Compound, Symmetry, Case, Method, Remark, Ionization potential [eV]
Cs5HF4, I4/m, "(110) surface, 13.4 Å film", DFT-PBEsol, -, 3.11
MgCdZn2Te4, P3m1, "(11-20) surface, 11.0 Å film", DFT-HSE06, -, 5.95
Pb3SeTe2(0 1 0) slab, "Pmmn, No. 59", t_film = 6.4 Å, SG4, -, 4.38
LiMnF4(1 1 0) slab, "P2_1/c, No. 14", t_film = 8.5 Å, WC, -, 6.41
KGaH2(0 0 1) slab, "Cmcm, No. 63", t_film = 18.0 Å, DFT (LDA), -, 2.54
ordered PbS0.2Te0.8(1 1 0) slab, "C2/m, No. 12", t_film = 8.5 Å, DFT-HSE06, -, 4.91
Mg2TaN3(1 1 0) slab, "C2/c, No. 15", t_film = 14.9 Å, HLE17, -, 5.23
Ag3PSe4(1 0 0) slab, "Pmn2_1, No. 31", t_film = 7.8 Å, DFT (LDA), -, 5.66
Ba2AuO2Br(11-20) slab, "R-3m, No. 166", t_film = 4.3 Å, DFT-HSE06, -, 4.30
Cs2Al2P2S, C2/m, "(010) surface, 7.9 Å film", DFT-r2SCAN, -, 4.01
V2CdCl6, "C2/m, No. 12", "nanosheet, 1-layer slab", DFT-HSE06, not the ground state, 6.46
SrAuAs(11-20) slab, "P-6m2, No. 187", t_film = 4.4 Å, r2SCAN+SOC, -, 3.53